formula & space group & system & method & remark & result \\
\hline
TiSi$_{2}$ & No. 70 & F at a vacancy trap on the Si sublattice, F next to 2 Ti and 1 Si & r²SCAN & rough, from a coarse k-mesh & V$_{rel}$ 1.2 Å^3 \\
the reaction NCCN* → 2 CN* on Ir(111) & - & - & optB88-vdW//rev-vdW-DF2 & the same calculation in rev-vdW-DF2 missed its lab check & energy barrier for the surface reaction from the adsorbed initial state 0.85 eV \\
bixbyite In$_{2}$O$_{3}$ & - & nitrogen interstitial (N$_\text{i}$), charge 0, spin 1/2, about C1 symmetry, nucleus: In with 6 O at 2.12 to 2.34 Å and 1 N at 2.13 Å, 2.13 Å from the atom with the most spin & HSE & - & e²Qq/h of ¹¹⁵In -221 MHz; asymmetry parameter η 0.10; local spin population from Voronoi analysis -0.002 electrons; integrated s spin density inside the atomic PAW sphere -0.003 electrons; p contribution to the site's PAW-sphere spin magnetisation -0.003 electrons \\
NbSi2 & P6222 & interstitial H & LAK + defect scattering theory & not checked against measurements & orientationally averaged specific residual resistivity (dilute limit) 3.13 μΩ cm per at.% \\
SiGe (F-43m) with C on 3.12% of the Ge sites (7.3×10²⁰ cm⁻³) & - & ordered alloy, periodic array of neutral dopants, at the undoped r2SCAN lattice, no spin-orbit coupling & HSE06 on r2SCAN geometries & not checked against measurements & scattering potential of the dopant for conduction electrons (product of cell volume and r.m.s. matrix element, wave vector change 0.57 Å⁻¹, 0.04 eV from the band edge) 42 eV Å³ \\
isolated system of one neutral titanium atom and one neutral antimony atom & - & lowest electronic state found, spin-unrestricted & scalar-relativistic ωB97M-V & unlike r2SCAN's & number of unpaired electrons (n$_{α}$ − n$_{β}$) at r = 1.5 Å 1; number of unpaired electrons (n$_{α}$ − n$_{β}$) at r = 1.8 Å 1 \\
sphalerite-type Ga$_{0.75}$Sc$_{0.25}$N with In occupying 4.17% of the cation sublattice & - & stress-free, one quasi-random Ga34Sc12In2N48 cell & GGA-PBEsol & not checked against measurements & energy relative to the wurtzite-type (B4) structure 48.1 meV per formula unit \\
amorphous phase of HfO$_{2}$ & - & reaction Hf-O + CH3OH → Hf-OCH3 + H-O of one molecule with one Hf-O bond, lowest found in a search over such bonds & r2SCAN on r2SCAN+rVV10 geometries & the same calculation in r2SCAN+rVV10 missed its lab check on reaction energies; a learned potential made the glass; the search is unsure in glasses with a metal; the attacked bond doesn't fully break & product-state energy with the free molecule plus empty glass as the zero of energy (negative = more stable) 0.20 eV \\
bare Si(100) in the p(2×2) buckled-dimer reconstruction & - & reaction PH2(tBu) → PH(tBu)* + H* (PH2(tBu) = (tert-butyl)phosphine), 1.18 nm² cell & rev-vdW-DF2//r2SCAN+rVV10 & not checked against measurements & ΔE$_{rxn}$ (separated reactants → adsorbed products, surface annealed) -1.96 eV \\
Cl at the Σ13 (431)[-111] symmetric tilt grain boundary in bcc Mo & - & one solute atom per 1.01 nm² & RPBE & only its sign in r2SCAN was checked against measurements & solute-induced change in the work of separation per solute atom in the Rice-Wang model, solute staying where cleavage leaves it (negative = embrittling) -4.46 eV \\
clean 2-layer Ge/Si(001)-2×1 & - & reaction GeH4(g) → GeH3* + H* (dissociative adsorption) at the two atoms of one dimer (bare Ge and bare Ge), 2.36 nm² cell & transition-state theory on HSE06-D3(BJ)//r2SCAN+rVV10 & r2SCAN+rVV10 missed its lab check on barriers & log10 k (s⁻¹) for barrier crossing from the adsorbed state, 800 °C 8.8; log10 k (s⁻¹) for barrier crossing from the adsorbed state, 1000 °C 9.3 \\
pristine Ru(0001) & - & tris(tert-butoxy)(hydroxy)silane adsorbed, 1.01 nm² cell & transition-state theory on r2SCAN+rVV10 & crowded by its periodic images & activation energy for molecular desorption from the Arrhenius equation at 250 °C 1.73 eV; base-10 logarithm of the Arrhenius A factor for non-dissociative desorption in s⁻¹ at 250 °C 18.3; log10 of the rate constant for non-dissociative desorption in s⁻¹ at 150 °C -2.4; log10 of the rate constant for non-dissociative desorption in s⁻¹ at 250 °C 1.6; log10 of the rate constant for non-dissociative desorption in s⁻¹ at 350 °C 4.3; log10 of the rate constant for non-dissociative desorption in s⁻¹ at 450 °C 6.2 \\